First-principles data

When CO$_2$-III (pressurized to 2 GPa) is calculated with EV93, the effective mass of electrons is 1.06 m_e.